Simulation summary

Formula, Space group, Case, Method, Remark, Result, measured
SrSnZr2O6, R3, -, GW (G0W0 from HSE06), -, theoretical smallest direct gap 4.779 eV, -
Bi2O2Se, I4/mmm, "+1.5% uniaxial strain along [100], other dimensions held", r2SCAN0, -, theoretical smallest direct gap 2.931 eV; E_strain 2.260 meV per atom; uniaxial stress σ (positive in tension) 2.642 GPa, -
rubidium yttrium indium bromide (RbYIn₂Br₆), R3, -, HSE06, -, theoretical smallest direct gap 4.240 eV; orientationally averaged effective hole mass (harmonic average) 1.332 m₀, -
cesium lanthanum cadmium selenide (CsLaCdSe₃), Cmcm, -, CAM-B3LYP, -, theoretical smallest direct gap 5.868 eV, -
Zn₂Mg₄S₃Te₃, P3m1, fixed Cd₄Zn₂S₃Te₃ cell, HSE06, -, theoretical smallest direct gap 2.113 eV, -
NaIn3P2Te2, P-4m2, on the lattice of AgIn3P2Te2, WC, -, theoretical smallest direct gap 0.728 eV, -
Sn2TeO5, P-421c, -, HSE06, -, theoretical smallest direct gap 1.972 eV, -
CH₆F₆N₃As, R3̄m, at p = 3 GPa, B3LYP, -, theoretical smallest direct gap 5.157 eV, -
Cu2ZnSiS4, Pmn21, "+1.5% uniaxial strain along [001], other dimensions held", DD-r2SCANH, -, theoretical smallest direct gap 2.716 eV; 50th-percentile optical transition energy 7.266 eV, "unstrained Cu2ZnSiS4 (wurtz-stannite, Pmn21): smallest direct gap 3.39 eV (single crystal, E perpendicular to c, extrapolated to 0 K, piezoreflectance)"
VS2H, R3m, on the lattice of TaS2H, optB88-vdW, -, theoretical smallest direct gap 1.087 eV, -
barium lanthanum aluminum oxide (BaLaAlO₄), I4mm, -, HSE06, -, theoretical smallest direct gap 4.336 eV, -
barium lanthanum oxide (Ba₂La₂O₅), P4/mmm, fixed Ba₂Y₂O₅ cell, HSE06, -, theoretical smallest direct gap 3.107 eV, -
indium gallium aluminum nitride (In₅GaAlN₇), R3m, "uniaxially strained by -1.5% along [0001], zero transverse strain", r²SCAN, -, theoretical smallest direct gap 1.236 eV, -
magnesium aluminum phosphide (Mg₃Al₂P₄), C2/c, at p = 1.5 GPa, HSE06, -, theoretical smallest direct gap 2.147 eV; 50th-percentile optical transition energy 5.388 eV, -
Mg₂Pb₃Se₂Te₃, Immm, -, HSE06, -, theoretical smallest direct gap 1.599 eV, -
magnesium cadmium mercury telluride (MgCdHg₂Te₄), Pmm2, -, HSE06, -, theoretical smallest direct gap 1.022 eV, -
magnesium silver titanium selenide (MgAg₂TiSe₄), I4̄, -, HSE12s, -, theoretical smallest direct gap 2.568 eV; orientationally averaged effective hole mass (harmonic average) 1.001 m₀; shear modulus (VRH average) 12.05 GPa; E_Hill 33.37 GPa; elastic tensor component C11 61.06 GPa; elastic tensor component C12 41.97 GPa, -
delafossite NbCuN₂, -, -, PBEsol0, -, theoretical smallest direct gap 2.182 eV, -
corundum-type Ta₂Mg₄O₉, -, "(0001) biaxial strain, ε = -0.75%", B3LYP, -, theoretical smallest direct gap 6.346 eV, -
CdCu₂GeSe₂Te₂, Fmm2, -2.4% uniaxial strain parallel to [100], HSE06, doubtful, theoretical smallest direct gap 0.577 eV, -
LiNbIrIn, F-43m, -, r²SCAN, -, theoretical smallest direct gap 1.292 eV, -
InRbI₄O₁₂, C2, "(001) in-plane biaxial strain of +1%, no out-of-plane cell relaxation", M06-HF, -, theoretical smallest direct gap 11.08 eV, -
calcium indium cadmium chloride (CaIn₂CdCl₆), R3, -, HSE12, -, theoretical smallest direct gap 4.688 eV, -
sodium silver arsenide (Na₃Ag₃As₂), R3̄m, -, evGW@r2SCAN, -, theoretical smallest direct gap 0.894 eV; 50th-percentile optical transition energy 2.734 eV, -